DFT results

| Crystal | Method | Remark | Shortest Ta–N bond length between adsorbate and surface [Å] | Shortest bond from adsorbate Ta to surface Ta [Å] | Shortest N–Ta bond length between adsorbate and surface [Å] | r(C–H) within the adsorbate [Å] | Largest Ta-N bond length inside the adsorbate [Å] | Largest C-N bond length inside the adsorbate [Å] |
|---|---|---|---|---|---|---|---|---|
| Ta(N(CH3)2)4(NH2) adsorbed on N-terminated ε-TaN(10-11) | rev-vdW-DF2 | some starts fell apart, so it may be short-lived | 2.06 | 2.98 | 2.29 | 1.14 | 2.33 | 1.48 |